First-principles data

| Formula | System | Method | Remark | Result |
|---|---|---|---|---|
| a bilayer of WSSe (Se-W-S from the bottom) on MoSSe (S-Mo-Se from the bottom) in AbA CbC stacking | sites lettered from the bottom, anions in capitals, strained to a common lattice | rev-vdW-DF2 | not checked against measurements | theoretical band gap 1.38 eV |
| gaseous Rh(C2H4)(CO) | name: carbonyl(ethylene)rhodium | ωB97X-D3(BJ) | - | zero-point energy 1.665 eV |
| bare, unpassivated (10-10) AlN | C atom (bonded to H and 2 C; one of 5 alike) of intact adsorbed MgCp2, at a coverage of 1.08/nm² | PBEsol ΔSCF on r2SCAN+rVV10 geometries | its lab check passed, but had no case like this; partly dissociated, with a bond stretched by over 18% | core-level C 1s binding energy (from the vacuum level of the adsorbate-free surface, calibrated to one measured line) 289.54 eV |
| RhO(OH) → Rh(OH) + O (gas phase) | - | ωB97M-V//ωB97X-D3(BJ) | not checked against measurements; unsure, as CCSD(T) disagrees | bond dissociation energy at 0 K 3.86 eV |